Calculated properties

1. Ruddlesden-Popper Sr2SnO4 (space group I4/mmm), +1% biaxial strain in the (001) plane: PBEsol m_h* (harmonic average over directions) 1.323 m_0, ΔE vs. the undeformed cell 1.770 meV per atom, mean in-plane normal stress in the tension-positive convention 2.100 GPa